First-principles data

Q: What does HSEsol give for ordered RbMg₀.₅Cd₀.₅F₃ (Fm3̄m) (+1.5% isotropic strain within the (001) plane)?
A: The calculated band gap is 7.06 eV.

Task: estimate the r2SCAN meta-GGA result for AgCuIn₂S₄ (I4̄2m).
Answer: calculated band gap 0.31 eV

Q: What does DFT (PBEsol) give for stannite-type Cu₂CdGeTe₄ (pressure: 2 GPa)?
A: The calculated band gap is 0.00 eV.

Q: What does HISS+SOC give for Ba3Hf2SnO9 (P-3m1)?
A: The calculated band gap is 6.76 eV.